DFT results

r2SCAN with the RPA's correction run on PtGe2 (space group No. 225) finished: RPA-corrected average energy of a set of vacancies = 0.68 eV